HSE06+D3(BJ) run on C₈H₆N₂O₂Se₄ (P1̄) finished: calculated band gap = 1.37 eV
r²SCAN run on In6N4PAs (P3m1), +2% biaxial strain in the (0001) plane, other dimensions held finished: calculated band gap = 0.00 eV
r²SCAN run on Os₃Ge (Pm3̄m) finished: calculated band gap = 0.00 eV
GGA-PBEsol run on CsHBr2 (I4/mcm), +1.5% shear strain between [110] and [001] finished: calculated band gap = 4.56 eV
SG4 run on C₁₄H₁₄I₆Sn (Cc) finished: calculated band gap = 0.81 eV
r²SCAN+rVV10 run on BNH₅Br (Cmc2₁) finished: calculated band gap = 5.69 eV
HSE06+D3 run on In₂GaTeSe₂ (Cm) finished: calculated band gap = 1.22 eV
LDA run on VOBr₂ (Immm), treated as non-magnetic finished: calculated band gap = 0.00 eV
AM05 run on Cr₇Ga (I4/mmm) (remark: doubtful) finished: calculated band gap = 0.00 eV
HSE12s run on ScCo2Ga4 (R-3m), on the lattice of ScIr2Ga4 finished: calculated band gap = 0.00 eV
GW (G0W0@r²SCAN) run on Pb₄SnSe₅ (R3̄m), pressure: 3 GPa finished: calculated band gap = 0.17 eV
GGA-PBEsol run on Au4Ag (I4/m) finished: calculated band gap = 0.00 eV